First-principles data

one Cr atom on free-standing monolayer 1H-MoS2 with two S vacancies, one in each face and as close as they can be, at 6% biaxial tension, where it lands by r²SCAN+rVV10 (remark: this method missed its lab check) => perpendicular distance from the mid-plane of the sheet 1.41 Å
one Cl atom on a suspended h-BN monolayer with a six-atom vacancy formed by removing one ring, at its landing site by r²SCAN+rVV10 => perpendicular distance to the sheet mid-plane 0.00 Å, Bader charge q on the Cl atom -0.52 e, m_Cl within the PAW augmentation sphere 0.26 Bohr magnetons, nearest-neighbour Cl(guest)–B(sheet) separation 1.80 Å, maximum displacement of the membrane atoms 0.31 Å, total spin moment Ms 1 Bohr magnetons